Computed values

1. telluronevskite (Bi3TeSe2) in P-3m1: r2SCAN+rVV10 cell volume per atom 32 Å³ per atom
2. CaBeSe₂ in I4̄2d, tetragonal: HSE06 cell volume per atom 22 Å³ per atom
3. Ag₂HgSiTe₄ in I4̄, tetragonal: r2SCAN+rVV10 cell volume per atom 31 Å³ per atom
4. CaZn₇Te₈O₃₂ in C2, monoclinic: r2SCANh cell volume per atom 11 Å³ per atom
5. SrPdIn₂ in Cmcm, orthorhombic: r2SCAN cell volume per atom 25 Å³ per atom
6. Pb5Bi2Te8 in P-3m1: HSE06 cell volume per atom 35 Å³ per atom
7. NdDyTe₂ in R3m, rhombohedral: r2SCAN+rVV10 cell volume per atom 30 Å³ per atom
8. Ag₈Cd₁₆Ga₇AsS₃₂ in Cm, monoclinic: r2SCANh cell volume per atom 24 Å³ per atom